Calculated properties

When a v_Se[0] center (site 2 of 2) in ordered ScSe0.75S0.25 (Cmmm, no. 65) (supercell size: 32 atoms) is calculated with r2SCAN, the density of states within about 0.4 eV of the Fermi level is 0.562 states/eV per atom.
When a Bi_Sc[0] center (site 3 of 3) in BiSc4Se3 (Pmmm, no. 47) (supercell size: 32 atoms) is calculated with r2SCAN+SOC, the density of states within about 0.4 eV of the Fermi level is 0.559 states/eV per atom.
When a Sc_i[0] center in Fe2O6ScSn (R3, no. 146) (supercell size: 40 atoms) is calculated with r2SCAN (remark: doubtful), the density of states within about 0.4 eV of the Fermi level is 0.222 states/eV per atom and the net spin moment of the cell is 0.582 μB.
When CCo2NiSc (P4/mmm, no. 123) is calculated with r2SCAN, the density of states within about 0.4 eV of the Fermi level is 0.633 states/eV per atom.
We ran PBEsol on a Eu_Ba center in BaNSnSr2 (P2/m, no. 10) (substitution level 1/6) and found that its density of states within about 0.4 eV of the Fermi level is 0.933 states/eV per atom, its spin polarisation near the Fermi level is 19.76 %, its net spin moment of the cell is 4.427 μB and its largest spin moment on one atom is 6.258 μB.
We ran GFN1-xTB (tight binding) on C7Si5 (Pmm2, no. 25) and found that its density of states within about 0.4 eV of the Fermi level is 0.112 states/eV per atom.
We ran r2SCAN on a Ge_Si center in AlLa2Si (Pmc21, no. 26) (substitution level 1/8) and found that its density of states within about 0.4 eV of the Fermi level is 0.830 states/eV per atom.
We ran HSE06 on S2Sc6Te3 (C2, no. 5) and found that its density of states within about 0.4 eV of the Fermi level is 0.443 states/eV per atom.
We ran r2SCAN-L on Sn substituting for In in Y4InS2 (P21/m) (1 in 4) and found that its density of states within about 0.4 eV of the Fermi level is 0.628 states/eV per atom.
When Pt substituting for Fe in Be12Fe (I4/mmm) (1 in 4) is calculated with PBEsol, the density of states within about 0.4 eV of the Fermi level is 0.179 states/eV per atom.
When a Mg_In center in AgInZr2 (I4/mmm, no. 139) (substitution level 1/8) is calculated with HSE06, the density of states within about 0.4 eV of the Fermi level is 0.796 states/eV per atom.
When an Ag_Al[0] center (next to 2 Ag and 10 Al) in Ag5Al7 (P2/m, no. 10) (supercell size: 24 atoms) is calculated with HSE06, the density of states within about 0.4 eV of the Fermi level is 0.284 states/eV per atom.
When an O_i[0] center in CoNi2Pd (I-4m2, no. 119) (supercell size: 32 atoms) is calculated with HSE06 (remark: doubtful: the cells may be in different spin or electronic states, so their differences needn't come from the stated change), the density of states within about 0.4 eV of the Fermi level is 0.274 states/eV per atom, the spin polarisation near the Fermi level is -29.39 %, the net spin moment of the cell is 33.8 μB and the largest spin moment on one atom is 2.367 μB.
When a v_Co[0] center (next to 10 Co and 2 Rh) in Co8Rh (I4/mmm, no. 139) (supercell size: 27 atoms) is calculated with GAM, the density of states within about 0.4 eV of the Fermi level is 1.075 states/eV per atom, the spin polarisation near the Fermi level is -75.22 %, the net spin moment of the cell is 43.5 μB and the largest spin moment on one atom is 1.872 μB.
We ran r2SCAN on a v_Ta[0] center (next to 6 Ir, 5 Si, 2 Ta and 2 Zr) in Ir4Si4Ta3Zr (Pm, no. 6) (supercell size: 24 atoms) and found that its density of states within about 0.4 eV of the Fermi level is 0.474 states/eV per atom.
When MnTa3 (P4/mmm, no. 123) is calculated with optB88-vdW, the density of states within about 0.4 eV of the Fermi level is 0.720 states/eV per atom.
We ran HSE06 on a Pd_Ca[0] center in CaPdRhY (F-43m, no. 216) (supercell size: 32 atoms) and found that its density of states within about 0.4 eV of the Fermi level is 0.365 states/eV per atom.
We ran WC on a Sb_Ge center in Cu2GeS2Se (Imm2, no. 44) (substitution level 1/5) and found that its density of states within about 0.4 eV of the Fermi level is 0.231 states/eV per atom.
We ran HSE06 on AgMgPdSr (R3m, no. 160) and found that its density of states within about 0.4 eV of the Fermi level is 0.333 states/eV per atom.
When an As_i[0] center in As4Zr7 (P-1, no. 2) (supercell size: 44 atoms) is calculated with r2SCAN+SOC (remark: doubtful: the average over energy may be far from the value at the Fermi level itself, and can even change the other way), the density of states within about 0.4 eV of the Fermi level is 0.569 states/eV per atom.
When a H_O center (next to 2 Cu) in CuO3Sr2 (Immm, no. 71) (doped with 3.7% hydrogen) is calculated with HSE06, the density of states within about 0.4 eV of the Fermi level is 0.100 states/eV per atom.
We ran LDA on a neutral Sc vacancy (next to 3 Ga and 4 Pd) in Sc4PdGa3 (Pmm2) (32-atom cell) and found that its density of states within about 0.4 eV of the Fermi level is 0.820 states/eV per atom.
When a v_Mg[0] center (site 5 of 5) in BiInMg14 (P4/mmm, no. 123) (supercell size: 32 atoms) is calculated with HSE06, the density of states within about 0.4 eV of the Fermi level is 0.358 states/eV per atom.
When NbS3SeSn (P3m1, no. 156) is calculated with HISS, the density of states within about 0.4 eV of the Fermi level is 0.278 states/eV per atom.